Computed values

DFT-LDA run on monoclinic ordered MgSi0.5Ge0.5PAs (C2, no. 5) (remark: doubtful) finished: mean electron effective mass = 0.70 m_e
HSE run on triclinic ordered Si0.5Ge0.25Sn0.25 (P1, no. 1), Mg_Sn defect (next to 4 Si), 1 in 8 (remark: doubtful) finished: computed gap between filled and empty levels = 0.456 eV
HISS run on rhombohedral AlTa6Ti8(10-11) (R-3, no. 148), 11.8 Å film finished: computed band gap = 0.00 eV
PET-OMat-S (machine-learned potential) run on hexagonal InCu3(0001) (P63/mmc, no. 194), 8.6 Å film finished: surface energy = 1.05 J/m2
vdW-DF-cx run on cubic RuTaLiSi (F-43m, no. 216) (remark: doubtful: it includes the strain energy of another functional's geometry) finished: formation energy = -0.47 eV/atom
HSE12s run on hexagonal Zr2BTe (P63/mmc, no. 194), neutral V_B defect, 32-atom cell finished: density of states within about 0.4 eV of the Fermi level = 0.353 states/eV per atom
GGA-PBEsol run on tetragonal Co4MnGe6(001) (I-42m, no. 121), 8.5 Å film finished: density of states within about 0.2 eV of the Fermi level = 0.539 states/eV per atom, spin polarisation near the Fermi level = 5.10 %, largest spin moment on one atom = 4.090 μB
AM05+U run on cubic Ba2PoMnO6 (Fm-3m, no. 225), neutral Mn_i defect, 40-atom cell (remark: not the ground state) finished: net spin moment of the cell = 19 μB, largest spin moment on one atom = 4.008 μB
HSE run on monoclinic Zn3Be2SSe4 (Cm, no. 8) finished: formation energy = -0.90 eV/atom
r²SCAN run on monoclinic NbLaBa2O6 (C2/m, no. 12), Rb_Ba defect, 1 in 6 finished: net spin moment of the cell = 1 μB, largest spin moment on one atom = 0.150 μB
PBEsol+DMFT run on FeMn2S4 (Cm), neutral Fe-on-Mn antisite (4-fold site), 28-atom cell finished: largest lasting moment of a d shell in the paramagnet = 3.918 μB, largest instantaneous moment of a d shell = 4.040 μB
r²SCAN run on orthorhombic GaO (Immm, no. 71), Cd_Ga defect, 1 in 18 finished: computed widest gap near the Fermi level = 2.137 eV, computed gap between filled and empty levels = 0.000 eV
HSE run on tetragonal Al2GeS(110) (I-42d, no. 122), 3.9 Å film finished: ionization energy = 5.51 eV
DFT-LDA run on wurtzite GaP, Cl_P defect, 1 in 18 (remark: doubtful: it includes the strain energy of another functional's geometry) finished: substitution energy = 1.58 eV
r²SCAN run on rhombohedral Cu6Pt (R-3, no. 148), neutral O_i defect, 28-atom cell finished: density of states within about 0.4 eV of the Fermi level = 0.293 states/eV per atom
GGA-PBEsol run on tetragonal BiIn (P4/nmm, no. 129), P_Bi defect, 1 in 16 finished: density of states within about 0.4 eV of the Fermi level = 0.354 states/eV per atom